Simulation summary

r2SCAN+rVV10//rev-vdW-DF2 run on step Al(CH3)2ClI* + Cu* → Al(CH3)ClI* + Cu(CH3)* on the Al-terminated (001) facet of the θ phase of CuAl2 (remark: this method puts whole depositions too far uphill; the surface itself rearranges) finished: ΔrE for separately adsorbed species = 0.04 eV
transition-state theory on r2SCAN+rVV10 run on FSG (SiOF) with 7 at.% F (modeled as Si36F8O68), one HF molecule, at the bottleneck in one periodic cell, closest contact 2.19 Å between H of the gas and O of the glass, opening centred 2.65 Å from the nearest atom of the undisturbed structure (remark: not checked against measurements; the glass is a bond-switching model; may hold only below about 10^4 Pa; the gas only turns or shifts at the saddle; uncertain by an order of magnitude or more; a real film may be far more permeable) finished: log10 permeability coefficient (mol m⁻¹ s⁻¹ Pa⁻¹) for that cell at 25 °C, dilute gas = -10.4
LDA on r2SCAN+rVV10 geometries run on substitutional Ba_Pb at the 180° domain boundary on (100) in tetragonal PbTiO3, pseudomorphic to SrTiO3, q = 0, defect coordinates (0, 0, 0) referred to the non-polar parent structure, defect coverage of one per 65 Å² of wall, planar wall displacement (remark: not checked against measurements; may not be converged with the cell's length) finished: Ea for the wall step through the defect, easier direction = 0.280 eV, activation energy for the domain wall to step through the defect (harder direction) = 0.409 eV, overall DW propagation barrier across the defect site (easier direction) = 0.517 eV, overall activation energy for the domain wall to cross the defect, harder direction = 0.520 eV, activation energy for motion of an equal area of pristine domain wall = 0.360 eV
r2SCAN+rVV10 run on amorphous SiO2 with 4.1 OH per nm², bis(cyclopentadienyl)ruthenium adsorbed on a full inhibitor layer of bis(dimethylamino)dimethylsilane (bound by SiMe2(NMe2)2 + H* → SiC4H12N* + C2H7N; 2.1 per nm²), 1.45 nm² cell (remark: one patch of a glass that a learned potential made; the slab has a lower form) finished: shortest H–O distance between the molecule and the surface (H in the molecule, O in the surface) = 2.49 angstrom, precursor Ru height relative to the top of the undisturbed layer (highest heavy atom) = 1.1 angstrom, Q_Bader(adsorbate) = 0.00 e
harmonic transition-state theory on rev-vdW-DF2 run on reaction SiH2OCH(CH2N(CH3)2)(CH3)* → dmap* + SiH2* on Ni/Si-terminated NiSi(010) (axes b < a < c), dmap: 1-dimethylamino-2-propoxide (remark: this method missed its lab check on barriers) finished: base-10 logarithm of the forward reaction rate constant in s⁻¹ at 200 °C = 12.5, base-10 logarithm of the forward reaction rate constant in s⁻¹ at 300 °C = 12.6, base-10 logarithm of the forward reaction rate constant in s⁻¹ at 400 °C = 12.6, log10 kb (s⁻¹ per site, unit coverages) at 300 °C = 6.2
transition-state theory on rev-vdW-DF2//r2SCAN+rVV10 run on a-HfO2 with an OH site density of 6.7 sites/nm², reaction SiMe3(NMe2) → SiMe3* + NMe2* (with further changes of bonds; SiMe3(NMe2) = (dimethylamino)trimethylsilane), at a gas pressure of 10 Pa, in a 1.19 nm² simulation cell (remark: this method missed its lab check on sticking probabilities; one patch of a glass that a learned potential made; with estimated vibrations) finished: log10 of the rate constant from the adsorbed state in s⁻¹ at 250 °C = -2.3
r2SCAN run on triclinic HZO [P-1], Ga-on-Zr substitution, chemically ordered alloy finished: number of unpaired electrons in the +1 charge state = 0.0, number of unpaired electrons in the 0 charge state = 1, number of unpaired electrons in the -1 charge state = 0.0, number of unpaired electrons in the -2 charge state = 1, number of unpaired electrons in the -3 charge state = 0.0, m_loc(Ga), q = -2, PAW-sphere projection = 0.43 Bohr magnetons
CCSD(T)//ωB97X-D3(BJ) run on the gas-phase dissociative electron attachment e⁻ + FeCpH → FeH + Cp⁻ (remark: not checked against measurements; spin-contaminated) finished: Eth (thermochemical, 0 K) = 2.26 eV